According to r²SCAN, an O atom (bonded to 3 In and 1 Zn at 1.98 to 2.40 Å) in low-density a-InGaZnO4 (ρ = 5.53 g/cm³) (no defects, quench #6) (remark: such values missed their lab check; a learned potential made the glass) has a quadrupole coupling C_Q of ¹⁷O of 3.90 MHz and a field-gradient asymmetry η of 0.78.